[PBE] CsYAl8 (C2/m): density of states within about 0.2 eV of the Fermi energy = 0.247 states/eV per atom
[PBEsol] Lu2CrN2O2 (P-6m2), at a pressure of 3 GPa: density of states within about 0.2 eV of the Fermi energy = 0.122 states/eV per atom, spin polarization near the Fermi level = 6.64 %, largest local magnetic moment (spin contribution) = 1.538 μB
[LDA] CrP (P63/mmc): density of states within about 0.2 eV of the Fermi energy = 0.598 states/eV per atom, mean Fermi velocity ⟨v_F⟩ = 3.596 10⁵ m/s
[PBE] TaCu (R-3m): density of states within about 0.2 eV of the Fermi energy = 0.767 states/eV per atom, mean Fermi velocity ⟨v_F⟩ = 5.412 10⁵ m/s
[LDA] TiSe2, nanosheet: density of states within about 0.2 eV of the Fermi energy = 0.316 states/eV per atom
[PBEsol] Re3C (Cmcm), at a pressure of 6 GPa: density of states within about 0.2 eV of the Fermi energy = 0.292 states/eV per atom
[PBEsol] CdGeP2 (R3m), lattice fixed to that of CdSnP2: density of states within about 0.2 eV of the Fermi energy = 0.267 states/eV per atom, mean Fermi velocity ⟨v_F⟩ = 3.448 10⁵ m/s
[LDA] BiCrO3 (P4mm) (remark: not the ground state; doubtful): density of states within about 0.2 eV of the Fermi energy = 0.105 states/eV per atom, spin polarization near the Fermi level = 81.38 %